Calculated properties

## Rh$_5$Ir$_3$ (space group P4/mmm, #123)
HSE results
remark: doubtful: it includes the strain energy of another functional's geometry
ΔH$_f$: -0.03 eV/atom

## HgPb$_2$SeTe$_2$ (space group Imm2, #44)
r²SCAN+SOC results
density of states N(E) averaged over approximately E$_F$ ± 0.2 eV: 0.296 states/eV per atom

## InTi$_2$N MAX phase, biaxially strained by -1.5% in the (0001) plane
r²SCAN results
density of states N(E) averaged over approximately E$_F$ ± 0.2 eV: 0.455 states/eV per atom
E$_{strain}$: 5.752 meV atom⁻¹
average in-plane normal stress (+ tensile, − compressive): -4.563 GPa

## YbRbSe$_2$ (space group P6$_3$/mmc, #194), lattice parameters set to KYbSe$_2$ values
PET-OMat-S (machine-learned potential) results
single-crystal elastic constant C44: 29.88 GPa
Voigt-Reuss-Hill Poisson ratio ν$_{VRH}$: 0.259
longitudinal acoustic velocity (polycrystalline average): 3.683 km s⁻¹
S-wave velocity of the polycrystalline material: 2.100 km s⁻¹
Debye temperature derived from elastic moduli: 227.1 K

## O (space group P4$_2$/mnm, #136)
HSE06+D3 results
theoretical bandgap energy: 4.07 eV

## Sn$_2$Fe (space group Fddd, #70)
GGA-PBEsol results
theoretical bandgap energy: 0.00 eV

## HfMnTe4 (space group P-3m1)
r²SCAN+rVV10 results
density of states N(E) averaged over approximately E$_F$ ± 0.2 eV: 0.379 states/eV per atom
near-E$_F$ spin polarization: 62.04 %
maximum site-projected spin moment: 3.629 μ_B

## NiPt$_2$Mn$_3$Fe$_2$ (space group Pmm2, #25), biaxially strained by +1.5% in the (001) plane
GGA-PBEsol results
magnetic moment per atom: 1.61 Bohr magnetons per atom

## SnInSb (space group R3m, #160)
PET-OMAD-S (machine-learned potential) results
bulk modulus B$_0$: 34 GPa

## YCa$_3$ (space group P4/mmm, #123)
GGA-PBEsol results
ΔH$_f$: 0.09 eV/atom

## PtFeBaO$_6$ (space group P$\bar{3}$1c, #163), FM
LDA results
density of states N(E) averaged over approximately E$_F$ ± 0.4 eV: 0.524 states/eV per atom
near-E$_F$ spin polarization: 22.24 %
maximum site-projected spin moment: 1.864 μ_B

## Hg$_2$Sn$_2$SeTe$_3$ (space group R$\bar{3}$m, #166)
optB88-vdW results
theoretical bandgap energy: 0.00 eV

## Al$_2$U (space group Fd$\bar{3}$m, #227), +3% [001] uniaxial strain
CHGNet 0.3.0 (machine-learned potential) results
E$_{strain}$: 1.523 meV atom⁻¹
uniaxial stress (tension positive): 0.988 GPa

## Fe$_2$RuBa$_3$Se$_9$ (space group P$\bar{3}$m1, #164)
HSE results
density of states N(E) averaged over approximately E$_F$ ± 0.4 eV: 0.397 states/eV per atom
near-E$_F$ spin polarization: -39.89 %
maximum site-projected spin moment: 3.877 μ_B

## Nb$_9$Ta (space group P4/mmm, #123), biaxially strained by +2% in the (001) plane
GGA-PBEsol results
remark: doubtful
E$_{strain}$: 8.852 meV atom⁻¹

## SbTe$_2$ (space group C2/m, #12)
PET-OMat-S (machine-learned potential) results
ΔH$_f$: -0.07 eV/atom

## RhBaO$_3$ (space group P6$_3$/mmc, #194)
r²SCAN results
remark: doubtful
average nearest-neighbor distance ⟨d$_{NN}$⟩: 2.180 Å
mean distance between the rhodium site and the 6 closest atoms: 2.004 Å

## CdZn3O4 (space group R-3m), +2% biaxial strain in the (0001) plane, other dimensions held
r²SCAN results
threshold energy for strong absorption (10 per micrometer): 2.788 eV
spectral reflectance at 589 nm: 18.57 %
refractive index at a wavelength of 589 nm: 2.499
589 nm extinction coefficient: 0.180
refractive index at a wavelength of 193 nm: 2.074
193 nm extinction coefficient: 0.826

## InZnRh$_4$Sc$_2$ (space group R$\bar{3}$m, #166)
PET-OMat-S (machine-learned potential) results
remark: without LO-TO splitting
highest Γ-point phonon frequency: 233 cm-1

## InFeMn$_2$N (space group P4/mmm, #123)
GGA-PBEsol results
density of states N(E) averaged over approximately E$_F$ ± 0.2 eV: 0.884 states/eV per atom
near-E$_F$ spin polarization: 1.16 %
maximum site-projected spin moment: 1.351 μ_B
MAE (positive for easy axis): 0.058 meV atom⁻¹
MCA energy density (+ easy axis, − easy plane): 0.831 MJ/m³
orbital magnetic moment μ$_L$ of the most magnetic species: 0.021 μ_B

## CaSrNI (space group P6$_3$mc, #186)
HSE results
theoretical minimum direct band gap: 3.204 eV
arithmetic mean of the Voigt and Reuss shear moduli: 29.73 GPa
VRH-averaged elastic modulus E: 74.29 GPa
energy difference ΔE with respect to the R$\bar{3}$m phase: -1.53 meV atom⁻¹
Voigt-Reuss-Hill Poisson ratio ν$_{VRH}$: 0.249
longitudinal acoustic velocity (polycrystalline average): 4.454 km s⁻¹

## SnSeTe (space group C2/m, #12)
optB88-vdW results
average volume per atom: 30.0 A^3/atom

## BiCa$_2$I (space group R$\bar{3}$m, #166), P2/m atomic arrangement with 50% mixed pairs
RPA@r²SCAN results
energy difference ΔE with respect to the R$\bar{3}$m ordered configuration: -0.222 meV atom⁻¹

## Sr2Hg2As3 (space group C2/m)
SevenNet-l3i5 (machine-learned potential) results
remark: without LO-TO splitting
highest Γ-point phonon frequency: 215 cm-1